According to harmonic transition-state theory on RPBE//rev-vdW-DF2, the elementary step Al(CH3)2F* + * → Al(CH3)2* + F* on Al3Ta(110) with Al termination has a log10(k1/s⁻¹), forward step, T = 200 °C of 7.2, a log10(k1/s⁻¹), forward step, T = 300 °C of 8.3, a log10(k1/s⁻¹), forward step, T = 400 °C of 9.0, a log10 of the backward rate constant in site⁻¹ s⁻¹ at 300 °C and unit coverages of 12.1 and a log10 of the reactive sticking probability at 300 °C of -3.9.

According to DFT (r2SCAN), NaCl-type tin antimonide (crystal structure from r2SCAN) (remark: without dispersion, so weakly bound layers or chains may lie too far apart) has an average Fermi velocity of 15.2 ×10⁵ m/s.

According to transition-state theory on optB88-vdW//r²SCAN+rVV10, the reaction N-H* + BCl3 → N-BCl2* + HCl on a-Si3N4 surface bearing 4.3 NH2 groups and 4.3 NH groups per nm² (1.16 nm² periodic slab, gas held at 10 Pa) (remark: not checked against measurements; its edge-sharing tetrahedra may be unusually reactive; one patch of a glass that a learned potential made; the adsorbed by-product has given its proton to another atom; the slab has a lower form) has an Arrhenius activation energy for desorption of the gaseous product at 250 °C of 0.72 eV and a log10 of the desorption rate constant of the gaseous product in s⁻¹ at 250 °C of 9.3.

According to r²SCAN+rVV10, the reaction Zn* + CH3OH(g) → Zn(OCH3)* + H* (on O) at a top Zn atom (originally bonded to 3 O) on wurtzite-type ZnO(10-10), clean surface (A = 1.34 nm² per surface cell) (remark: not checked against measurements; a state may be metastable) has an energy change on ligand uptake of -1.30 eV.

According to DFT (r2SCAN), an added W atom in a-Ta50C25N25 (geometry-optimized from the largest cavities, site average) (remark: a learned potential made the glass) has a QB(W) at the TS of the lowest-Ea hop of 0.58 e, a volume enclosed by the zero-flux surfaces around W at the lowest-barrier hop's saddle point of 16.1 Å^3, a magnetic moment on W at the transition state for the lowest-energy-barrier hop of 0.0 μ_B and a nearest-neighbor distance of W at the saddle point of the lowest-barrier hop of 2.02 Å.

At the scalar-relativistic Hartree-Fock level, an isolated neutral Ca–Bi atom pair (lowest-energy state found, zero impact parameter, as a function of c.m. collision energy) (remark: not checked against measurements) shows an internuclear separation at closest approach for E = 300 eV of 0.909 Å, an internuclear separation at closest approach for E = 1000 eV of 0.651 Å and an internuclear separation at closest approach for E = 3000 eV of 0.4567 Å.

At the PBE0-D3(BJ) level, gaseous HCl shows a Cl–H distance of 1.28 Å.

According to r²SCAN+rVV10//rev-vdW-DF2, the reaction PF2* → PF* + F* on Co(0001) (remark: the same calculation in rev-vdW-DF2 missed its lab check) has an activation energy from the adsorbed reactant of 1.02 eV.

At the r²SCAN+rVV10 level, P21/c-phase Hf0.5Zr0.5O2 doped with aluminum (6.25% of cations), with oxygen vacancies on 1.56% of oxygen sites for charge compensation and on another 3.12% without compensation (zero stress, one Hf15Zr15Al2O61 special quasirandom structure (SQS)) shows a mean Al charge state from Bader partitioning, positive for electron loss of 2.59 e, a mean Hf charge state from Bader partitioning, positive for electron loss of 2.66 e, a mean Zr charge state from Bader partitioning, positive for electron loss of 2.58 e and a mean O charge state from Bader partitioning, positive for electron loss of -1.37 e.

According to r²SCAN+rVV10, a freestanding (011)-oriented monoclinic ZrO2 (P21/c) thin film with a thickness of 8 cation layers (adsorbate density 5 H2O/38 Å² on each face) (remark: not checked against measurements) has an effective co-ordination number of cation layer 1, counting inwards from each face and averaging the two of 6.7, an effective co-ordination number of cation layer 2, counting inwards from each face and averaging the two of 6.6, an effective co-ordination number of cation layer 3, counting inwards from each face and averaging the two of 6.7 and an effective co-ordination number of cation layer 4, counting inwards from each face and averaging the two of 6.6.

At the detailed balance with unit sticking on r²SCAN+rVV10//rev-vdW-DF2 level, Co(Me-amd)2 adsorbed on Si-terminated CoSi2(111) (Me-amd: N,N'-dimethylacetamidinate) (remark: the same calculation in rev-vdW-DF2 missed its lab check on binding energies; may be bound too weakly, as this method favours another spin) shows a log10 k_des (s⁻¹) at 200 °C of -20.3, a log10 k_des (s⁻¹) at 300 °C of -12.7 and a log10 k_des (s⁻¹) at 400 °C of -7.4.

At the scalar-relativistic r²SCAN level, an isolated pair of neutral Kr and Ta atoms (lowest electronic state found) shows a HOMO energy at 2.4 Å of -2.90 eV, a HOMO energy at 2.6 Å of -4.00 eV, a HOMO energy at 2.8 Å of -4.13 eV, a HOMO energy at 3 Å of -4.26 eV, a HOMO energy at 3.25 Å of -4.40 eV and a HOMO energy at 3.5 Å of -4.51 eV.

According to DFT (r2SCAN), an O atom (bonded to 3 In and 1 Zn; 3.74 Å from the defect) at interstitial H (charge +1; as a hydroxyl; nearest metals In at 2.5 Å, In at 2.7 Å, Zn at 2.8 Å, In at 2.9 Å and In at 3.0 Å) in amorphous In-Ga-Zn-O (In:Ga:Zn = 5:1:3) (remark: not checked against measurements; a learned potential made the glass; without the cell's charged background, about 0.2 eV higher per unit of positive charge; with the core hole its sign may differ) has an initial-state contribution to the O 1s binding energy shift from the average over O atoms in the defect-free film of 0.22 eV and an initial-state ΔBE(O 1s) vs. the same atom without the defect of 0.05 eV.

According to r²SCAN+rVV10, the etch step (*Ge)SiCl3 → *GeCl + SiCl2(g) (SiCl2 leaving; once the site has reacted with 2 HCl) on Si0.5Ge0.5(100)-(2×1), with one Cl on each dimer atom (at the Si that starts bonded to Cl at 2.03, Cl at 2.03, Cl at 2.04 and Ge at 2.43 Å, whose 2.03 Å bond breaks, whose 2.43 Å bond breaks, 1.22 nm² cell) (remark: includes the strain of a crowded layer; its k-points omit Γ, so the gap may be too wide; may include the relief of strain in an etched pit; one random arrangement of the alloy) has a highest occupied energy level of the slab relative to vacuum after the reaction step and removal of any gaseous product of -6.39 eV and a lowest unoccupied orbital energy ε_LUMO of the slab relative to E_vac (post-step, any volatile product removed) of -4.74 eV.

According to HSE06-D3(BJ)//r²SCAN+rVV10 with a ωB97M-V cluster correction, the etch step (*Si)SiBr3 + *Si-Br → *Si-*Si + SiBr4(g), where the two that stay were already bonded before the step (SiBr4 leaving, with a neighbour's Br; once the site has reacted with 2 HBr) on Si(100)-(2×1), with one Br on each dimer atom (1.18 nm² cell) (remark: not checked against measurements; includes the strain of a crowded layer) has a reaction energy with the adsorbed products as the final state of 0.21 eV.

According to transition-state theory on r²SCAN+rVV10, the reaction MoOF4 → MoF4* + O* at a full inhibitor layer of butanethiol (bound by BuSH → C4H9* + S* + ½ H2; 2.7 per nm²) on bare (110) face of tungsten (1.48 nm² periodic slab, gas held at 10 Pa) (remark: not checked against measurements; an unconfirmed saddle; the inhibitors move aside, over an unknown barrier; the product can fall back, so it assumes a further step that takes 1 s; with estimated vibrations) has a log10 of net reaction events per site per second at 250 °C, disregarding competing reactions of -2.3, a log10 of net reaction events per site per second at 400 °C, disregarding competing reactions of -1.6 and a log10 of net reaction events per site per second at 550 °C, disregarding competing reactions of -1.2.

According to LAK on r²SCAN geometries, a Zn atom (neighbours O at 1.93, 1.94, 2.05 and 2.38 Å; nearest metal In at 3.01 Å; 1.83 Å from the defect) at an O vacancy (charge +1; the missing O was bonded to 1 In and 3 Zn; nearest metals Zn at 1.8 Å, In at 2.0 Å, Zn at 2.5 Å, Zn at 2.8 Å and Zn at 3.7 Å) in amorphous In-Ga-Zn-O (In:Ga:Zn = 5:1:6) (remark: not checked against measurements; a learned potential made the glass; it may ionize in a larger cell; the isotropic part lacks core polarization; this form is never the stable one in HSE06) has a ⁶⁷Zn isotropic hf coupling of 83.0 MHz, a ⁶⁷Zn hyperfine coupling Axx (smallest-magnitude principal value) of 75.0 MHz, an intermediate-magnitude principal value of the ⁶⁷Zn hyperfine tensor of 77.0 MHz and a largest-magnitude ⁶⁷Zn A-tensor principal component of 97.0 MHz.

According to HISS, V_O+NH near the interface of amorphous SiO2 on amorphous InGaZnO4 (in the amorphous InGaZnO4, 1.3 Å away from interface 1) (remark: one site in one model; a metastable level in HSE06; includes a wider rearrangement of the stack; the same calculation in HSE06 missed its lab check) has a (+1/0) charge transition level above the a-InGaZnO4 VBM of 1.47 eV.

At the r²SCAN+rVV10//rev-vdW-DF2 level, CH3C(CH)OH(ads) on Ir(211) (remark: the same calculation in rev-vdW-DF2 missed its lab check) shows a formation energy referenced to gas-phase CH4, H2O and H2 of 1.78 eV.

According to HSE06+rVV10 on r²SCAN+rVV10 geometries, one Mo atom on free-standing monolayer 1H-WSe2 with two neighbouring Se vacancies in the upper face (remark: the same calculation in r2SCAN+rVV10 missed its lab check; the top is a crossing of two electronic states) has a saddle-point energy for permeation relative to the free atom of -0.58 eV and a transition-state energy for passing through the sheet, relative to an adatom on the pristine sheet of 0.18 eV.

According to LAK on r²SCAN geometries, a Zn atom (bonded to 4 O; 3.72 Å from the defect) at an O vacancy (charge 0; the missing O was bonded to 1 In, 1 Ga and 2 Zn; nearest metals Ga at 1.8 Å, Zn at 1.9 Å, Zn at 2.4 Å, In at 2.5 Å and In at 3.4 Å) in amorphous In-Ga-Zn oxide (In:Ga:Zn = 3:1:2) (remark: such values missed their lab check; a learned potential made the glass) has a ⁶⁷Zn NMR quadrupolar coupling parameter C_Q of -28.0 MHz.

At the DFT (r2SCAN) level, Fe on the Zn site in ZnSe (zinc monoselenide) shows a distance between Fe and its nearest neighbor Se in the +1 charge state of 2.42 Å, a Fe off-site displacement, q = +1 of 0.02 Å, a distance between Fe and its nearest neighbor Se in the 0 charge state of 2.46 Å, a Fe off-site displacement, q = 0 of 0.03 Å, a distance between Fe and its nearest neighbor Se in the -1 charge state of 2.43 Å and a Fe off-site displacement, q = -1 of 0.02 Å.

According to r²SCAN+rVV10, the clean Ni(111) surface after uptake of 6.4 H atoms/nm² (A = 0.62 nm² per surface cell) (remark: from a provisional projection) has an ICOHP averaged over the bonds from added H in a face-centred cubic (fcc) hollow to its 3 Ni neighbours of -1.50 eV and a mean hydrogen–nickel bond order from ICOBI for added hydrogen bound to 3 nickel atoms in a face-centered cubic hollow site of 0.21.

According to HSE06 on r²SCAN geometries, an O atom (bonded to 1 In, 1 Ga and 1 Zn; to 1 In, 2 Ga and 1 Zn without the defect; 3.89 Å from the defect) at interstitial H (charge -1; as a hydroxyl; nearest metals Zn at 2.6 Å, In at 2.6 Å, In at 2.7 Å, Ga at 3.0 Å and In at 3.4 Å) in amorphous InGaZnO4 (cooled at 270 K/ps) (remark: such values missed their lab check; a learned potential made the glass; metals trap two of the electrons, and in HSE06 such forms are almost never as stable as charge +1; the sign means little, as η is near 1) has a nuclear quadrupole coupling constant C_Q of ¹⁷O of -4.17 MHz.

According to r²SCAN+rVV10, wurtzite Al0.75Sc0.25N with 2.08% Gd on the cation sublattice (zero stress, one Al35Sc12GdN48 special quasirandom structure (SQS)) has a mean Al charge state from Bader partitioning, positive for electron loss of 2.49 e, a mean Sc charge state from Bader partitioning, positive for electron loss of 1.88 e, a mean Gd charge state from Bader partitioning, positive for electron loss of 1.84 e and a mean N charge state from Bader partitioning, positive for electron loss of -2.33 e.

At the optB88-vdW//rev-vdW-DF2 level, adsorbed CH3C(CH2)CH3 on ε-TaN(10-11) (N termination) (remark: the same calculation in rev-vdW-DF2 missed its lab check) shows an Ead (negative = bound) of -1.90 eV and a formation energy ΔEf with respect to gaseous CH4 and H2 of 1.37 eV.

At the transition-state theory on r²SCAN+rVV10 level, the reaction O-[C5H13O2Si]* + HfCp2Me2 → O-Hf(C5H5)2Me* + [C5H13O2Si]Me (HfCp2Me2 = bis(cyclopentadienyl)dimethylhafnium) at a full inhibitor layer of trimethoxy(propyl)silane (bound by Si(nPr)(OMe)3 + H* → SiC5H13O2* + CH4O; 2.8 per nm²), less one molecule per cell, on amorphous SiO2 with 4.1 OH per nm² (1.45 nm² cell, gas at 10 Pa) (remark: not checked against measurements; a higher saddle may lie on the way; from a constrained structure, not a true saddle; one patch of a glass that a learned potential made; the slab has a lower form; with estimated vibrations) shows a base-10 logarithm of the Arrhenius A factor for reaction from the adsorbed precursor state in s⁻¹ at 250 °C of 10.9 and a log10 k_fwd (k_fwd in s⁻¹, adsorbed reactant) at 250 °C of -11.4.

At the DFT (r2SCAN) level, a Ga atom (bonded to 4 O; 3.24 Å from the defect) at interstitial H (charge -1; as H on metal; nearest metals Ga at 1.5 Å, Ga at 2.9 Å, Ga at 2.9 Å, Ga at 3.0 Å and Ga at 3.0 Å) in amorphous Ga2O3 (remark: not checked against measurements; a learned potential made the glass; usually not the lowest form at this charge; includes a lasting rearrangement of the glass; without the cell's charged background, about 0.2 eV higher per unit of positive charge; with the core hole its sign may differ) shows an initial-state contribution to the Ga 1s binding energy shift from the average over Ga atoms in the defect-free film of 0.20 eV and an initial-state ΔBE(Ga 1s) vs. the same atom without the defect of 0.18 eV.

At the a mean-field microkinetic model on optB88-vdW//rev-vdW-DF2 (worse than guessing on published processes) level, thermal ALD of RhAl on Al/Rh-terminated RhAl(110) from [RhCl(PF3)2]2, then AlH3(N(CH3)3) (doses: 10 Pa for 2 s then 100 Pa for 10 s, with 5 s purges) (remark: this model missed its lab check; growth from the precursor alone may be false; unlimited, CVD-like growth from an endless supply of gas, off the film's composition, with solid Rh2P favoured; the amount may depend on the film's assumed reach; the co-reactant alone keeps depositing its own metal) shows a net Al deposition per ALD cycle at 400 °C of 1.1e+07 atoms/nm² and a net Rh deposition per ALD cycle at 400 °C of 100 atoms/nm².

According to harmonic transition-state theory on rev-vdW-DF2, splitting of cyclo[CH(SiI2)CHCHCHCH]* into cyclopentadienyl* and SiI2* on C54-type TiSi2(111) with Si termination (remark: this method missed its lab check on barriers; the surface itself rearranges) has a log10 of the backward rate constant in site⁻¹ s⁻¹ at 300 °C and unit coverages of 8.8.

According to transition-state theory on r²SCAN+rVV10, a Ta adatom on Cu(110) (remark: this method missed its lab check on barriers; the adatom is metastable, as it's lower once it enters or rearranges the surface; the prefactor is assumed, and may be tenfold off) has an adatom-surface atom exchange rate per path at 25 °C of 2.9e+10 s⁻¹ and an adatom-surface atom exchange rate per path at 100 °C of 7.6e+10 s⁻¹.

At the r²SCAN+rVV10 level, the reaction Ru(tmm)(CO)3 → Ru(tmm)(CO)2* + CO (Ru(tmm)(CO)3 = tricarbonyl(trimethylenemethane)ruthenium) at a full inhibitor layer of trimethoxy(propyl)silane (bound by Si(nPr)(OMe)3 + H* → SiC5H13O2* + CH4O; 2.0 per nm²), less one molecule per cell, on a-TiO2 slab with 4.1 surface OH per nm² (slab cell with a surface area of 1.46 nm²) (remark: an unconfirmed saddle; one patch of a glass that a learned potential made) shows a TS bond length of the reacting Ru–O pair of 2.69 Å and a TS bond length of the reacting Ru–C pair of 2.81 Å.